| Formula | Symmetry | Case | Method | Remark | Result |
|---|---|---|---|---|---|
| monoclinic AuSn2 (001) | #15 | 4.3 Å thick layer | vdW-DF2 | doubtful: it includes the strain energy of another functional's geometry | surface energy 0.24 J/m² |
| trigonal GaAl3AsSb3 | #156 | neutral vacant antimony site (Va(Sb)) (site 3 of 3), 32-atom host supercell, chemical potentials taken from the elemental phases | optB86b-vdW | doubtful: it includes the strain energy of another functional's geometry | defect formation energy 2.93 eV |
| tetragonal BaSrTe2 (110) | #123 | 13.6 Å thick layer | DFT (r2SCAN) | - | electron affinity χ 2.42 eV |
| tetragonal Mn5ZnGa2 | #139 | - | PBEsol+DMFT | - | calculated energy band gap 0.00 eV |
| tetragonal Sc3Pd2Zn | #123 | - | DFT (r2SCAN) | - | density of states within about 0.2 eV of the Fermi energy 0.591 states/eV per atom |
| hexagonal MnAl5 (10-10) | #182 | 12.4 Å thick layer | DFT (PBEsol) | doubtful | surface energy 1.68 J/m² |
| hexagonal Yb5Si3 (10-11) | #193 | 9.5 Å thick layer | DFT (r2SCAN) | doubtful | surface energy 0.98 J/m² |
| cubic Cs2RbCrF6 | #225 | - | PET-OMat-S (machine-learned potential) | - | mean atomic volume 20.5 Å³/atom |